FeB-type HfSi (space group Pnma), (100) biaxial strain, ε = +1.5% / GGA-PBEsol / lowest zone-center optical phonon frequency (negative if imaginary) 106.3 cm⁻¹
Al4HfTi2 (space group I4/mmm) / PET-OMAD-S (machine-learned potential) (remark: without LO-TO splitting) / highest Γ-point phonon frequency 401 cm⁻¹
Cu2Pd5Pt (space group I4/mmm) / r²SCAN / density 12.51 g/cm3 / mean NN distance 2.715 Å / cell parameter a 5.439 Å / lattice parameter c 7.665 Å / Pd–neighbour distance averaged over the 12 closest atoms 2.716 Å / Pt–neighbour distance averaged over the 12 closest atoms 2.716 Å
CdMg2Te4Zn (space group Pmm2) / r²SCAN / volume 32.8 Å³ per atom
BPSi2 (space group I-42d), external pressure of 8 GPa / DD-r2SCANH / calculated direct gap Eg,dir 0.883 eV
AgAs2Ga3Te2 (space group P-4m2) / r²SCAN (remark: doubtful: the gap is so narrow that the bands may be inverted) / direction-averaged hole mass mh (harmonic mean) 0.093 m₀
GaInTe4Zn (space group I-4) / GGA-PBEsol (remark: doubtful) / static k value 14.1
Be2CdHgSe4 (space group I-4) / r²SCAN / lowest zone-center optical phonon frequency (negative if imaginary) 47.32 cm⁻¹ / average electronic part of the relative permittivity 6.999 / long-wavelength index of refraction (isotropic average) 2.646
Pt2RhZn (space group Cmmm), (001) biaxial strain, ε = -4.5% / OFR2 (remark: doubtful) / electronic density of states near the Fermi level (within about 0.2 eV) 0.766 states/eV per atom
CuNb2 (space group Fmmm) / GGA-PBEsol / lowest zone-center optical phonon frequency (negative if imaginary) 115.8 cm⁻¹
NaLiTeO4 (space group I-4), +2.4% uniaxial strain along [110] / GGA-PBEsol / volume 16.4 Å³ per atom
SrAuSb (space group P-6m2), -0.8% uniaxial strain along [11-20] / BEEF-vdW / electronic density of states near the Fermi level (within about 0.2 eV) 0.116 states/eV per atom / strain energy per atom 0.504 meV/atom / uniaxial tensile stress (negative in compression) -0.651 GPa
Cl6Rb2Se (space group Fm-3m) / HSEsol / calculated band gap Eg 3.37 eV
Cd2Ag3 (space group Immm), -3% uniaxial strain along [001] / PET-OMat-S (machine-learned potential) / lowest zone-center optical phonon frequency (negative if imaginary) 40.98 cm⁻¹
Au2PtZn (space group Cmm2) / r2SCAN+D3(BJ) / volume 15.6 Å³ per atom
GaOCl (space group P21/m) / r2SCAN+D3(BJ) / volume 18.2 Å³ per atom
BrClF2PdRb2 (space group Amm2) / PET-MAD-S 1.6+D3(BJ) (machine-learned potential) / G_VRH 12.14 GPa / VRH Young's modulus 30.92 GPa / highest phonon frequency at q = 0 for the cell used in the calculation 474.4 cm⁻¹ / formation energy referenced to the Amm2 phases of Rb2PdF3Br and Rb2PdCl3Br 2.883 meV/atom / Poisson's ratio (Voigt–Reuss–Hill average) 0.273 / isotropic aggregate VP 3.056 km s⁻¹
Ag4Te4Ti (space group I-42m) / HSE / elastic constant C13 27.67 GPa / elastic constant C33 46.70 GPa / elastic constant C44 12.31 GPa / Poisson's ratio (Voigt–Reuss–Hill average) 0.335 / isotropic aggregate VP 2.907 km s⁻¹ / transverse elastic wave velocity in the polycrystal 1.448 km s⁻¹
RbIrS2 (space group R-3m) / GGA-PBEsol (remark: without LO-TO splitting) / highest Γ-point phonon frequency 342 cm⁻¹
AsLiRhSc (space group F-43m) / MS2 / volume 14.7 Å³ per atom
Sn2Ge7Si (space group Cm) / BEEF-vdW / electronic density of states near the Fermi level (within about 0.4 eV) 0.064 states/eV per atom
GePt2SiZr2 (space group R3m) / GGA-PBEsol / Debye temperature from elastic constants 324.7 K
CuAu-ordered AlCuSe2 / r2SCAN+D3(BJ)-ATM / formation enthalpy -0.64 eV per atom
CuRhS2 (space group R-3m) / HSE / volume 18.2 Å³ per atom
Bi2CdSi (space group I-42d) / r²SCAN / lowest zone-center optical phonon frequency (negative if imaginary) 17.35 cm⁻¹
Ba2O6SmZr (space group C2/m) / GGA-PBEsol / formation enthalpy -3.07 eV per atom
CdPPt5 (space group P4/mmm) / HSE / volume 15.6 Å³ per atom
HfO4Sn (space group C2/c), (100) biaxial strain, ε = +0.75% / DD-r2SCANH / calculated band gap Eg 5.73 eV
MnPbPd2 (space group Fm-3m) / optB86b-vdW / formation enthalpy -0.12 eV per atom
Hg2S3SeZn2 (space group P3m1) / PET-OMat-S (machine-learned potential) / formation enthalpy -0.43 eV per atom
BCIn2Ir2Ni4 (space group I4/mmm) / r²SCAN / formation enthalpy -0.10 eV per atom
CoHfMoZr (space group P4mm), at the lattice parameters of HfZrMoRh / r²SCAN / electronic density of states near the Fermi level (within about 0.2 eV) 0.874 states/eV per atom / average vF 3.817 10⁵ m/s / spin polarisation in the vicinity of the Fermi level -4.65 % / largest atomic spin magnetic moment 1.328 Bohr magnetons